DFT results

At the HSE06 with spin–orbit coupling level, In0.0625Ga0.9375As0.5Sb0.5/In0.0625Ga0.9375As on In0.1875Ga0.8125As(001) shows a theoretical bandgap of the first layer of 0.763 eV and a theoretical bandgap of the second layer of 1.04 eV.